- Pt-Ru compound PtRu₂ (P3̄m1): DFT (r2SCAN) average DOS within approximately ±0.2 eV of the Fermi level 0.978 states/eV per atom, mean Fermi velocity ⟨vF⟩ 5.484 10⁵ m/s
- ZnGeN₂ (Ima2), pressurized to 20 GPa: DFT (PBEsol) average DOS within approximately ±0.2 eV of the Fermi level 0.092 states/eV per atom
- TiMoN₂ (titanium molybdenum nitride) (P6̄m2): DFT (PBE) average DOS within approximately ±0.2 eV of the Fermi level 0.347 states/eV per atom, mean Fermi velocity ⟨vF⟩ 2.070 10⁵ m/s
- CoVSe₄ (cobalt vanadium selenide) (Cmmm), pressurized to 5 GPa: DFT (LDA) average DOS within approximately ±0.2 eV of the Fermi level 0.729 states/eV per atom
- TaTiN (tantalum titanium nitride) (P4/nmm), (100) in-plane biaxial strain of +1%, no out-of-plane cell relaxation: DFT (PBEsol) average DOS within approximately ±0.2 eV of the Fermi level 1.008 states/eV per atom
- Hf₃Zr₂N₅ (hafnium zirconium nitride) (R3̄m): DFT (LDA) average DOS within approximately ±0.2 eV of the Fermi level 0.322 states/eV per atom
- B2 RuAl: DFT (r2SCAN) average DOS within approximately ±0.2 eV of the Fermi level 0.773 states/eV per atom, mean Fermi velocity ⟨vF⟩ 5.695 10⁵ m/s
- SiSn (I4̄m2): DFT (LDA) average DOS within approximately ±0.2 eV of the Fermi level 0.393 states/eV per atom, mean Fermi velocity ⟨vF⟩ 12.62 10⁵ m/s
- Mg-Lu-In-Ga compound MgLuIn₃Ga₃ (P4̄m2): PW91 average DOS within approximately ±0.2 eV of the Fermi level 0.443 states/eV per atom
- Ru-Ag compound RuAg (Cmmm), pressurized to 9 GPa: DFT (r2SCAN) average DOS within approximately ±0.2 eV of the Fermi level 0.714 states/eV per atom, mean Fermi velocity ⟨vF⟩ 6.099 10⁵ m/s, spin polarization near EF 3.31 %, largest on-site spin moment 1.194 μ_B
- Ga₃AlAs₂Bi₂ (Pm): DFT (r2SCAN) average DOS within approximately ±0.2 eV of the Fermi level 0.063 states/eV per atom
- MgCuPCl (P4/mmm): PBEsol+SOC average DOS within approximately ±0.2 eV of the Fermi level 0.671 states/eV per atom